Computed values

We ran r2SCAN on PbBiF₇ (P2₁) and found that its hole mass (at 7° from the normal to the ab plane) is 0.39 m_e, its hole mass (along b) is 1.6 m_e and its hole mass (at 7° from a) is 2.5 m_e.